{"formula": "W", "sg": "Im-3m", "case": "ordered alloy with Ge on 1 of 16 W sites, neutral W15Ge cell of symmetry Pm-3m, in tension along [100], other stresses relaxed", "xc": "r²SCAN", "tensile Cauchy stress σ at a strain of 15% [GPa]": 25.6, "tensile Cauchy stress σ at a strain of 16.2% [GPa]": 25.3, "tensile Cauchy stress σ at a strain of 17.5% [GPa]": 24.4}
{"formula": "an extra B atom in amorphous Ti42Si8N50", "case": "relaxed from the largest voids, mean over sites", "xc": "PBEsol on r2SCAN geometries", "remark": "the same calculation in r2SCAN missed its lab check; a learned potential made the glass; other atoms move most in some hops; some hops don't start from their lowest state; single hops understate the barrier to diffusion", "lowest single-hop migration barrier [eV]": 1.31, "dissolution energy at the saddle point of the lowest-barrier hop, relative to bulk B [eV]": 1.31}
{"formula": "ligand redistribution WH(O)F3(g) + SiH4(g) → WH2(O)F2(g) + SiH3F(g)", "xc": "r2SCAN-D4//ωB97X-D3(BJ) (ωB97X-V for some structures)", "remark": "not checked against measurements; part of the path wasn't followed, so the barrier may be higher", "H(TS) − H(separated reactants) at 298 K on the singlet (S = 0) surface [kJ mol⁻¹]": 70.6}
{"formula": "an O vacancy with added S near the interface of amorphous HfO2 on amorphous In3GaZn2O8", "case": "0.1 Å into the amorphous HfO2 from interface 1", "xc": "HSE", "remark": "one site in one model; the defect moves or rebonds away from this site; its depth differs with its charge", "atomic charge of S in the intrinsic atomic orbital basis, charge state +4 [e]": 1.00}